Computed values

[r2SCAN] Mo2PtN in P63/mmc: calculated electronic band gap = 0.00 eV
[the study of a defect in HSE06 (with r²SCAN's lattice and size correction)] Zr7SnO16 in P1, O vacancy: donor ionisation energy EC − ED calculated with HSE06 = 1.96 eV, depth of the deepest anion vacancy level from the nearest band edge (HSE06) = 1.96 eV
[r2SCAN] Sc2Mg13Si in P21/m: mass density = 1.99 g/cm^3, energy of cohesion = 2.27 eV/atom, total DOS at the Fermi energy = 0.431 per eV per atom
[r2SCAN] AgPt5F28 in P-1: bulk modulus K = 10 GPa
[r²SCAN+rVV10] Ni7AuGa16S32 in C2/m: bulk modulus K = 46 GPa
[HSE06+D3] ordered InPSe1.5S2.5 in Cm: formation enthalpy = -0.41 eV/atom
[HSE06 (on a learned potential's structures, which DFT didn't relax again where its forces were small, with any size correction from that potential's own relaxations, and in HSE06's lattice)] Li23N8H in Pmn21, ion: Li, by: vacancy, directions: 3: HSE06 migration energy for three-dimensional vacancy-mediated Li diffusion = 0.27 eV
[r2SCAN] Y2NiRhSi2(011) slab in Pmc21, no spin: E_surf = 1.16 J/m²
[r2SCAN] Ir6BeZnGa4(100) slab in P4mm: E_surf = 1.91 J/m²
[HSE06] Y3Si6N11 in P4bm: atomic volume = 11.8 Å³/atom
[HSE06] Ca10V6O25 in P-6: calculated electronic band gap = 3.75 eV
[HSE06] Ga3Al4SbAs6 in C2: atomic volume = 23.7 Å³/atom
[r2SCAN] CsAuSn15Te15 in P1: modulus of rigidity = 14 GPa, E-modulus = 35 GPa
[r²SCAN+rVV10] La3InTe2 in Immm, (010) surface: E_vac − EF = 3.32 eV
[r2SCAN] TiRu4Ga5 in Cmmm: modulus of rigidity = 94 GPa, E-modulus = 244 GPa
[r2SCAN] Ca6MgCu22 in R3m: formation enthalpy = -0.07 eV/atom